a free-standing (211) film of 4 cation layers cut from antipolar orthorhombic (Pbca) Hf0.5Zr0.5O2 (indexed on a 10.0 × 5.2 × 5.1 Å cell, Hf and Zr in alternate planes, bare) was studied in r2SCAN+rVV10 (remark: not checked against measurements; the k-mesh can miss a band edge), where its electron affinity (EA) from the bulk conduction band minimum, higher-vacuum-level face equals 3.03 eV and its electron affinity from the bulk CBM at the surface with the lower vacuum level equals 3.00 eV. Within HSE06 on r2SCAN+rVV10 geometries, a free-standing (112) film of 8 cation layers cut from tetragonal (P42/nmc) ZrO2 (indexed on a 3.6 × 3.6 × 5.2 Å cell, at -1.5% biaxial strain, bare) (remark: not checked against measurements; the k-mesh can miss a band edge) is found to have an electron affinity from the bulk CBM, averaged over both surfaces of 2.08 eV. Within r2SCAN+rVV10, a freestanding HfO$_2$ membrane with (001) faces and 6 cation layers, derived from the monoclinic P21/c polymorph (2 O_ads (peroxide)/26 Å² on each face) (remark: not checked against measurements; the k-mesh can miss a band edge) is found to have an electron affinity from the bulk CBM, averaged over both surfaces of 4.34 eV.